DFT results

trigonal Ba2NiPtO6 (P3m1) was studied in HSE06 (remark: doubtful: it includes the strain energy of another functional's geometry), where its BaNiO3–BaPtO3 mixing energy (P63mc endmembers as reference) equals 7.002 meV per atom.